Al2RbKGe2O8 in P3 by MACE-MPA-0 (machine-learned potential) (remark: doubtful: the cell is unstable against strain in DFT) → G_H 15.36 GPa, E_VRH 42.20 GPa, ν_VRH 0.373
In3P2As in Cm by PET-MAD-S 1.6+D3(BJ) (machine-learned potential) → G_H 28.65 GPa, E_VRH 74.76 GPa, ν_VRH 0.305, Vickers hardness predicted by an empirical model 4.326 GPa, longitudinal wave velocity of the polycrystalline aggregate 4.482 km/s, v_t (polycrystal) 2.375 km/s
Zn6Eu3As4P2 in C2/m by MACE-MPA-0 (machine-learned potential) → G_H 32.45 GPa, E_VRH 82.78 GPa, maximum zone-centre phonon frequency ω_max of the modelled cell 269.1 cm⁻¹, ΔH_mix relative to EuZn2P2 (P-3m1) and EuZn2As2 (P-3m1) 1.656 meV per atom, ν_VRH 0.276, longitudinal wave velocity of the polycrystalline aggregate 4.086 km/s
PbSn3O8 in Cmmm by PBEsol → G_H 73.08 GPa, E_VRH 192.3 GPa